Calculated properties

According to HSE06 hybrid DFT, Fe(Ga) in wurtzite gallium nitride (charge -1, spin 2, about Cs symmetry, nucleus: Ga with 4 N at 1.92 to 1.96 Å, 3.15 Å from the atom with the most spin) has a ⁶⁹Ga quadrupolar coupling constant CQ of -10.1 MHz, a η of 0.07, a spin density integrated over the atom's Voronoi cell of 0.006 electrons, a spin-up minus spin-down s occupation in the atom's PAW sphere of 0.002 electrons, an integrated p spin density inside the atomic PAW sphere of 0.003 electrons and an integrated d spin density inside the atomic PAW sphere of 0.002 electrons.
At the DD-PBE0 on HSE06 geometries level, a nearest-neighbor V(O)–V(Ga) pair in beta-gallium(III) oxide (charge 0, spin 1/2, on the Ga site with 4 O at a mean 1.84 Å and the O site with 3 Ga at a mean 1.91 Å, about Cs symmetry, nucleus: Ga with 6 O at 1.96 to 2.03 Å, part of the defect, 3.67 Å from the atom with the most spin) shows a ⁶⁹Ga quadrupolar coupling constant CQ of 18.8 MHz and a spin density integrated over the atom's Voronoi cell of 0.000 electrons.